Simulation summary

When Co (fcc, Fm-3m) is measured, the work function is 5 eV.
Q: What does LDA on rescaled PBEsol geometries give for the (112) Co surface (Fm-3m) (vicinal to (111), no surface reconstruction) (remark: not checked against measurements)?
A: The work function Φ is 5.0 eV.

Q: What does DFT (r2SCAN) give for cleavage fracture on a (111) plane decorated with Re_Rh substitutional defects in Rh (Fm-3m) (4.0 Re atoms/nm² (1 per 4 primitive surface cells), charge-neutral supercell, cleaved between atomic layers 2.19 Å apart, Re on the relaxed cleavage surface) (remark: r2SCAN probably overstates the clean faces' magnetism)?
A: The work function Φ (of the face with Re) is 5.2 eV.